Ca3Zn2Ga (P-3m1), (10-10) surface, 13.3 Å film by GGA-PBEsol => work function Φ 3.1 eV
VSnS4 (C2/m), sheet, 2 layers by r²SCAN+D3(BJ) => work function Φ 6.3 eV
SrMn$_2$C$_2$(100) surface (No. 139), film 5.3 angstroms in thickness by GGA-PBEsol => work function Φ 3.5 eV
Zr4PtCu (I422), (100) surface, 10.0 Å film by r²SCAN+SOC => work function Φ 3.2 eV
Ir3Pt (R-3m), (11-20) surface, 4.1 Å film by GGA-PBEsol => work function Φ 5.1 eV
V2IrC (R3m), (11-20) surface, 4.2 Å film by HSE => work function Φ 4.2 eV
Cu4Al3 (R3m), (11-20) surface, 5.4 Å film by GGA-PBEsol => work function Φ 4.3 eV
Ti$_5$Nb(010) surface (No. 38), film 6.5 angstroms in thickness by HSE => work function Φ 3.3 eV
MgYAlGe$_2$(11$\bar{2}$0) surface (No. 156), film 6.4 angstroms in thickness by GGA-PBEsol => work function Φ 4.3 eV
NiPS (P21/c), (110) surface, 7.7 Å film by TM => work function Φ 5.1 eV
BaAuIn2Ge (I4mm), (100) surface, 9.3 Å film by GGA-PBEsol => work function Φ 3.7 eV
Ca8Y (I4/mmm), (001) surface, 5.4 Å film by HSE => work function Φ 2.7 eV